* Si-terminated fluorite CoSi2(111) / 4 atomic planes of bcc W(110) / Si-terminated fluorite CoSi2(111) junction, stack listed bottom to top, 8:15:8 surface unit cells, maximum strain 3.4%, twist between close-packed rows of successive crystals 5° then 5°, leads aligned: r2SCAN (remark: an idealized interface) net Bader charge per area of the lower CoSi2 -1.9 e/nm², net Bader charge per area of the W 3.8 e/nm², net Bader charge per area of the upper CoSi2 -1.9 e/nm²